Simulation summary

Q: What does rev-vdW-DF2 give for *CHCHCHCHC + *O → *CCHCHCHC + *OH on Ru(101̄1) (remark: not checked against measurements)?
A: The reaction energy (each species adsorbed separately) is 0.29 eV.

Task: estimate the r2SCAN+rVV10//rev-vdW-DF2 result for decomposition of adsorbed CCHC to adsorbed CHC and adsorbed atomic carbon on the Ir(111) surface (remark: not checked against measurements).
Answer: reaction energy (each species adsorbed separately) -0.05 eV

Task: estimate the optB88-vdW//rev-vdW-DF2 result for BC_ad → B_ad + Cad on rhodium (211) (remark: not checked against measurements).
Answer: reaction energy (each species adsorbed separately) -0.66 eV

Q: What does ωB97M-V//r2SCAN+rVV10 give for the reaction SnCl4 → SnCl3* + Cl* (opening one of the surface's Si-O bonds) on dehydrated a-SiO₂ (1.4 free OH nm⁻², strained and exposed Si) (1.45 nm² of surface per supercell) (remark: not checked against measurements; one patch of a glass that a learned potential made; the slab has a lower form)?
A: The reaction energy (from the separated reactants to the adsorbed products) is -2.46 eV.

Q: What does rev-vdW-DF2//r2SCAN+rVV10 give for the reaction Hf(NMe2)4 → C8H23HfN4* + H* (by C-H scission; Hf(NMe2)4 = tetrakis(dimethylamido)hafnium) at a full inhibitor layer of 3-hexyne (bound by hexyne → C6H9* + H*; 2.6 per nm²) on clean (001) surface of C54-TiSi₂ (1.57 nm² of surface per supercell) (remark: not checked against measurements; a product has no bond to the surface, and might desorb; the slab has a lower form)?
A: The reaction energy (from the separated reactants to the adsorbed products) is 0.78 eV.

Q: What does r2SCAN+rVV10 give for the reaction [C2H3O2]* + Hf(MeCp)2Me(OMe) → Me* + [C2H3O2]Hf(MeCp)2(OMe) (Hf(MeCp)2Me(OMe) = methoxo(methyl)bis(methylcyclopentadienyl)hafnium) at a full inhibitor layer of acetic acid (bound by AcOH + NH2* → C2H3O2* + NH3; 4.3 per nm²) on non-crystalline Si₃N₄ with 4.3 surface NH₂ and 4.3 surface NH per square nanometer (1.16 nm² of surface per supercell) (remark: not checked against measurements; its edge-sharing tetrahedra may be unusually reactive; one patch of a glass that a learned potential made; the separated products may be too high; the slab has a lower form)?
A: The reaction energy (from the separated reactants to the separated products) is -0.50 eV.

Task: estimate the r2SCAN+rVV10//rev-vdW-DF2 result for the reaction AlCpCl2* → AlCpCl* + Cl* on Al-terminated Al3Ta(110) (remark: this method puts whole depositions too far uphill).
Answer: reaction energy (each species adsorbed separately) 0.54 eV

Q: What does RPBE//rev-vdW-DF2 give for the reaction of adsorbed MoNI₂ with adsorbed H to produce adsorbed MoNI and HI on the Mo/N-terminated (001) surface of β-Mo₂N (remark: this method puts whole depositions too far uphill)?
A: The reaction energy (each species adsorbed separately) is 1.40 eV.

Q: What does r2SCAN+rVV10//rev-vdW-DF2 give for the Mo(CH₂CHCH₂)(CO)* fragmentation step giving Mo(CH₂CHCH₂)* + CO* on an Mo(111) slab (remark: this method puts whole depositions too far uphill)?
A: The reaction energy (each species adsorbed separately) is -0.11 eV.

Q: What does RPBE//r2SCAN+rVV10 give for the etch step (*Ge)(*Si)(*SiF)SiF → the surface without it + SiF2(g) (SiF2 leaving, with its neighbour's F; Ge in place of one of the site's Si neighbours) on silicon (100)-(2×1) with a single fluorine on each dimer atom (periodic surface cell, 1.18 nm² in area) (remark: r2SCAN+rVV10 missed its lab check on desorption; for the first to leave a perfect terrace)?
A: The reaction energy (to the separated products) is 3.50 eV.

Task: estimate the RPBE//rev-vdW-DF2 result for Al(N(CH₃)₂)(Me-amd)_ad → Al(Me-amd)_ad + N(CH₃)₂_ad on an Al₃Sc(111) slab with a mixed Al/Sc top layer (Me-amd: N,N'-dimethylacetamidinate) (remark: this method puts whole depositions too far uphill).
Answer: reaction energy (each species adsorbed separately) 0.64 eV

Q: What does r2SCAN on r2SCAN+rVV10 geometries give for the reaction Zr-O + H2O → Zr-OH + H-O of one molecule with one Zr-O bond in non-crystalline ZrO₂ (scission of a representative 2.05 Å bond, with 6 O around the attacked zirconium and 3 Zr around the leaving oxygen, whose other bonds lie 99° and 125° from it) (remark: the same calculation in r2SCAN+rVV10 missed its lab check on reaction energies; a learned potential made the glass; other bonds change too; the search is unsure in glasses with a metal; the attacked bond doesn't fully break)?
A: The reaction energy (from the free gas and the empty glass, negative if favourable) is 0.24 eV.

Q: What does RPBE//rev-vdW-DF2 give for the bond-breaking step that turns adsorbed Al(C₂H₅)₂Cl into adsorbed Al(C₂H₅)₂ plus chlorine adatom on Al/Rh-terminated RhAl(110) (remark: this method puts whole depositions too far uphill)?
A: The reaction energy (each species adsorbed separately) is 0.08 eV.

Task: estimate the ωB97M-V//r2SCAN+rVV10 result for the reaction OH* + CF3COOH → O2CCF3* + H2O (surface group's replacement) on hydroxylated bixbyite In₂O₃(111) surface with a bridging OH density of 3.4 nm⁻² (slab model with a 1.78 nm² lateral cell) (remark: not checked against measurements; the product isn't quite the equation's).
Answer: reaction energy (from the separated reactants to the separated products) -1.06 eV, reaction energy (from the separated reactants to the adsorbed products, before desorption) -2.00 eV and desorption energy of the gaseous product 0.94 eV

Task: estimate the HSE06-D3(BJ)//r2SCAN+rVV10 result for the reaction O-H* + HfCp2Cl2 → O-Hf(C5H5)2Cl* + HCl (HfCp2Cl2 = dichlorobis(cyclopentadienyl)hafnium) at a full inhibitor layer of bis(dimethylamino)dimethylsilane (bound by SiMe2(NMe2)2 + H* → SiC4H12N* + C2H7N; 1.7 per nm²) on a-HfO₂ with a surface OH coverage of 6.7 per nm² (1.19 nm² of surface per supercell) (remark: not checked against measurements; one patch of a glass that a learned potential made).
Answer: reaction energy (from the separated reactants to the separated products) 1.06 eV

Q: What does rev-vdW-DF2//r2SCAN+rVV10 give for the reaction HfCl4 → HfCl3* + Cl* at a full inhibitor layer of (dimethylamino)trimethylsilane (bound by SiMe3(NMe2) → SiC5H14N* + ½ H2; 2.0 per nm²), less one molecule per cell, on bare Co(0001) (1.47 nm² cell) (remark: not checked against measurements)?
A: The reaction energy (from the separated reactants to the adsorbed products) is -2.14 eV.

Q: What does optB88-vdW//r2SCAN+rVV10 give for the reaction AlMe2(OiPr) → AlMe(OiPr)* + Me* (AlMe2(OiPr) = isopropoxodimethylaluminium) at a full inhibitor layer of acetylacetone (enol) (bound by Hacac → C5H7O2* + ½ H2; 2.7 per nm²), less one molecule per cell, on bare Cu(111) (1.48 nm² cell) (remark: not checked against measurements; the inhibitors move aside, over an unknown barrier)?
A: The reaction energy (from the separated reactants to the adsorbed products) is -1.00 eV.

Q: What does rev-vdW-DF2 give for CHCHCHC* dissociation to CHCHC* + CH* over the Ru/Si-terminated CsCl-type RuSi(110) slab (remark: not checked against measurements)?
A: The reaction energy (each species adsorbed separately) is 0.31 eV.

Task: estimate the optB88-vdW//r2SCAN+rVV10 result for the reaction [C4H12NSi]* + MoCp2H2 → H* + [C4H12NSi]MoH(C5H5)2* (MoCp2H2 = bis(cyclopentadienyl)dihydridomolybdenum) at a full inhibitor layer of bis(dimethylamino)dimethylsilane (bound by SiMe2(NMe2)2 → SiC4H12N* + C2H6N*; 1.3 per nm²) on bare W(110) (1.48 nm² cell) (remark: not checked against measurements; other bonds change too).
Answer: reaction energy (from the separated reactants to the adsorbed products) 0.22 eV

Task: estimate the optB88-vdW//rev-vdW-DF2 result for the dissociation of Ru(CH₃C(O)CC(CH₃)O)* into Ru* and CH₃C(O)CC(CH₃)O* on Al-terminated RuAl(100) (remark: this method puts whole depositions too far uphill).
Answer: reaction energy (each species adsorbed separately) -0.44 eV

Task: estimate the RPBE//rev-vdW-DF2 result for the reaction cyclo[CH(SiI)CHCHCHCH]* → (Cp)* + SiI* on Si-terminated Mo3Si(110) (remark: not checked against measurements).
Answer: reaction energy (each species adsorbed separately) -0.31 eV

Task: estimate the r2SCAN+rVV10 result for the reaction O-H* + Ru(C6H6)(chd) → O-Ru(C6H6)(chd·H)* (Ru(C6H6)(chd) = (benzene)(1,3-cyclohexadiene)ruthenium) on Cu2O(100) with 5.6 bridging OH per nm² (a model of copper's native oxide) (1.43 nm² cell) (remark: not checked against measurements).
Answer: reaction energy (from the separated reactants to the adsorbed products) -0.42 eV

Task: estimate the r2SCAN+rVV10 result for the reaction SiHCl3 → SiHCl2* + Cl* on clean Si₀.₅Ge₀.₅(100)-p(2×2) with buckled dimers (1.22 nm² of surface per supercell) (remark: not checked against measurements; one random arrangement of the alloy).
Answer: reaction energy (from the separated reactants to the adsorbed products) -2.10 eV

Q: What does optB88-vdW//rev-vdW-DF2 give for MoF₆* + H* → MoF₅* + HF* on Si-terminated tetragonal MoSi₂(112) (remark: this method puts whole depositions too far uphill)?
A: The reaction energy (each species adsorbed separately) is 0.91 eV.

Task: estimate the r2SCAN+rVV10//rev-vdW-DF2 result for the decomposition of adsorbed SiClOCH(CH₂N(CH₃)₂)(CH₃) to adsorbed dmap and adsorbed SiCl on the Ni/Si-terminated (111) surface of NiSi (dmap: 1-dimethylamino-2-propoxide) (remark: not checked against measurements).
Answer: reaction energy (each species adsorbed separately) -0.65 eV

Task: estimate the optB88-vdW//r2SCAN+rVV10 result for the reaction [C4H12NSi]* + Mo(PhEt)2 → [C4H12NSi]Mo(PhEt)* + PhEt (Mo(PhEt)2 = bis(ethylbenzene)molybdenum) at a full inhibitor layer of bis(dimethylamino)dimethylsilane (bound by SiMe2(NMe2)2 + H* → SiC4H12N* + C2H7N; 1.8 per nm²) on a-Al₂O₃ with a surface OH coverage of 7.2 per nm² (1.11 nm² of surface per supercell) (remark: not checked against measurements; one patch of a glass that a learned potential made; the slab has a lower form).
Answer: reaction energy (from the separated reactants to the separated products) 1.83 eV

Task: estimate the HSE06-D3(BJ)//r2SCAN+rVV10 result for the reaction MoCl5 → MoCl4* + Cl* at a full inhibitor layer of butanethiol (bound by BuSH + OH* → C4H9S* + H2O; 2.7 per nm²) on a-TiO₂ with a surface OH coverage of 4.1 per nm² (1.46 nm² of surface per supercell) (remark: not checked against measurements; one patch of a glass that a learned potential made).
Answer: reaction energy (from the separated reactants to the adsorbed products) -1.14 eV

Q: What does HSE06-D3(BJ)//r2SCAN+rVV10 with a ωB97M-V cluster correction give for the reaction SiH3* + H* → SiH2* + H2(g) (elimination from an adsorbed fragment; the group's H leaves with the other site's H) at two neighbouring atoms of a step's edge (Si-SiH3 and Si-H) on 4H-SiC(0001̄) with single-bilayer steps and hydrogen passivation everywhere but the reaction site (slab model with a 2.62 nm² lateral cell) (remark: not checked against measurements)?
A: The reaction energy (to the separated products) is 1.64 eV, the reaction energy (to the adsorbed products, before desorption) is 1.57 eV and the desorption energy of the gaseous product is 0.07 eV.